DFT results

Compound; Symmetry; System; Method; Result
PbHgSTe; Pmm2; in the CdHgSTe lattice; PET-OMAD-S (machine-learned potential); lowest optical phonon at the zone centre (negative if imaginary) -66.23 cm⁻¹
BaSrYAsO6; F-43m; -; LDA; energy of formation -2.96 eV per atom
V4Ni; C2/m; biaxially strained by -3% in the (001) plane; MS-B86bl; calculated band gap 0.00 eV
AgCuAl2Te4; I-4; -; optB88-vdW; volume 30.2 Å³ per atom
Ca2Au3Si; R-3m; -; MS2; density of states within about 0.2 eV of the Fermi level 0.365 states/eV per atom
Cs2CdCl2Br2; I4/mmm; -; r2SCAN0+SOC; calculated band gap 5.08 eV
HfCuSi2; P4/nmm; -; LDA; density of states within about 0.2 eV of the Fermi level 0.395 states/eV per atom
InGa2P3; Cmc21; biaxially strained by -2.4% in the (100) plane; r2SCAN; "energy relative to the unstrained cell 13.94 meV/atom; mean in-plane stress, positive in tension -4.286 GPa"
ScInGaN3; P3m1; at 12 GPa; GW (G0W0@HSE06); calculated band gap 3.11 eV
A15 V3Ge; Pm-3n; -; rSCAN; density of states within about 0.2 eV of the Fermi level 1.435 states/eV per atom
Pt3AuAl8; Pm-3m; -; EAM (force field); volume 17.5 Å³ per atom
CdGeN2; R3m; on the lattice of ZnGeN2; rVV10; density of states within about 0.2 eV of the Fermi level 0.098 states/eV per atom